First-principles data

Within PBEsol on HSE06 geometries, Ca on Hf's site next to Nb on Hf's site in monoclinic HfO2 [P21/c] (charge -2, spin 1/2, about C1 symmetry, nucleus: Hf with 7 O at 2.06 to 2.26 Å, 3.44 Å from the atom with the most spin) is found to have a ∫(ρ↑ − ρ↓) dV over the atom's Voronoi cell of 0.011 electrons.